r²SCAN gives neutral antisite Fe on the Pd sublattice (site 2 of 4) in NbFe2Pd9 (P4/mmm) (48-atom cell, from the pure elements) (remark: not the ground state; doubtful: it includes the strain energy of another functional's geometry) a formation energy E_f of 0.12 eV.

HSE03 predicts that a neutral S vacancy (site 2 of 3) in a sheet of Bi5SbS3Te6 (30-atom cell) (remark: doubtful: the cells may differ in a second way, such as a distortion that only some of them made, so their differences needn't come from the stated change) has an ionization potential (IP) of 5.22 eV.